Simulation summary

crystal	symmetry	case	theory	remark	net magnetization [μ_B/atom]
Fe4ZnGa	C2/m	(100) surface, 7.0 Å film	HISS	doubtful: the cells may differ in a second way, such as a distortion that only some of them made, so their differences needn't come from the stated change	1.88
Ba4HfSnRu2O12	R-3m, no. 166	-	N12	-	0.20
RhCoZnAl	F-43m, no. 216	(110) facet, d_slab = 8.2 Å	HSE12s	-	0.41
IrCo2	P-6m2	-	PBEsol	not the ground state	1.07
MnFe2Ga	Immm, no. 71	(010) facet, d_slab = 8.0 Å	PBEsol	-	1.67
AgMnSe2	P-3m1, no. 164	-	PBEsol	-	0.99
CoPt2O6	-	(10-10)-cut slab, approximately 13 Å thick, indexed in the ordered unit cell, with S on the outermost O sites	r2SCAN	-	0.41
Fe2PtAu	P4/mmm, no. 123	(110) facet, d_slab = 3.8 Å	PBEsol	-	1.67
L10 MnNi	P4/mmm	-	LDA	-	2.09
CoNiCu	P4/nmm	(100) surface, 3.7 Å film	rev-vdW-DF2	-	0.78
MnGaSn	-	(001)-cut slab, roughly 12 angstroms thick	LDA	-	0.66
Ni2AsPO8	Imm2, no. 44	-	LDA	-	0.16
Co3Ga	-	(100)-cut slab, thickness ~7 Å, In replacing the outermost Ga atoms	PBEsol	-	1.06
FeIr5	Cm	(010) surface, 8.1 Å film	HSE06	-	0.61
FeIr4Zn	-	(110) film, about 8 Å thick, with Os for the outermost Fe	BEEF-vdW	-	0.16
TiMn2O6	P-31m, no. 162	(10-10) facet, d_slab = 8.3 Å	r2SCAN	not the ground state	0.67